Computed values

crystal, space group, system, method, remark, result
Mg2CdZnSe4, I-42m, "(110) surface, ending in Se over 2 Mg, from the bulk band edges", r²SCAN+rVV10, -, CBM depth below vacuum 3.88 eV
zinc-blende CdTe, F-43m, P on Te's site next to a vacancy of Te, HSE06, the host may rearrange around P_Te–v_Te(-1), metastable (0/-) acceptor level above the valence band 0.85 eV; metastable (0/-) acceptor level below the conduction band 0.66 eV
La6RhGe2S14, P1, "(001) facet, terminated by S over S and La, from the bulk band edges", r2SCAN, -, valence band maximum below the vacuum level 4.98 eV
ordered Bi2Se1.5S1.5, Pmc21, "Se_{Bi} defect, site 2b at 0.5 0.21 0.65", HSE06, further charges may be stable, (+/-) transition level above the valence band 1.12 eV; (+/-) transition level below the conduction band 0.57 eV
MgGaN, P4/nmm, "(100) surface, ending in half a plane of MgGaN over MgGaN", r2SCAN, -, surface energy per unit area 1.06 J m-2
ordered Mg0.5Cd0.5Te0.25Se0.75, C2, "V_{Se} defect, site 4c at 0.25 0.24 0.26", DD-RSH-CAM, further charges may be stable, (2+/0) transition level above the valence band 1.85 eV; (2+/0) transition level below the conduction band 1.17 eV
zinc-blende gallium(III) phosphide, -, O_{P}–Te_{P} pair, HSE06, -, E_bind (isolated defects minus complex) for Fermi level at the valence band maximum -0.16 eV
HfAl4C4, P-3m1, "Al_Hf–Hf_Al double antisite, charge: 0", r2SCAN, -, energy cost of swapping two nearby atoms 2.83 eV
polar orthorhombic hafnia, -, "interstitial B (B_{i}) diffusion, charge state +3", RPA+ on HSE06's orbitals, this method missed its lab check, activation energy for migration along [0 0 1] 0.68 eV
YbMn4Al8, I4/mmm, -, r2SCAN, -, heat of formation -0.34 eV atom⁻¹
CuCdVO4, Cmcm, "(010) facet, terminated by 2 O over Cu", r2SCAN, -, surface energy per unit area 0.49 J m-2
C8H10K4O13, C2, "(20-1) facet, terminated by K over KO, from the bulk band edges", HSE06, -, valence band maximum below the vacuum level 6.37 eV
zinc-blende ZnS, -, "diffusion of S-site Cl via S vacancies, charge state +1", RPA+ on r²SCAN's orbitals, this method missed its lab check, activation energy for 3D migration 3.03 eV
wurtzite-derived Zn3WN4, -, "N_{Zn} defect, site 4b at 0.25 0.33 0.5, in equilibrium with the phases into which the crystal would decompose", r²SCAN with HSE06 band edges, -, defect formation energy with EF halfway between the VBM and CBM 6.15 eV
MgxAg1−xTe (x = 0.625), P63mc, configurationally random alloy, r²SCAN+rVV10, -, volume per atom 32.3 A^3/atom
NaFeZr2F11, C2/m, "(11-1) facet, terminated by FeF2 over F, from the bulk band edges", HSE06, -, CBM depth below vacuum 2.34 eV